DFT results

1T-HfS₂ (space group P-3m1, trigonal), 2D form, 1 layer by PBE → valence band maximum below the vacuum level 6.37 eV
(010)-oriented orthorhombic GaIn₂P₃ surface (space group Imm2, orthorhombic), 18.2 Å film by rVV10 → valence band maximum below the vacuum level 5.17 eV